Computed values

compound & symmetry & functional & main component V$_{zz}$ of the EFG tensor at O [×10²¹ V/m²] & EFG asymmetry (O) & size of the O NMR quadrupolar coupling C$_Q$ [MHz] & highest-frequency O NQR line [MHz] & main component V$_{zz}$ of the EFG tensor at H [×10²¹ V/m²] & EFG asymmetry (H) \\
\hline
Cm(OH)$_3$ & P6$_3$/m & r2SCAN meta-GGA & 12.8 & 0.05 & 7.95 & 2.38 & 4.53 & 0.01 \\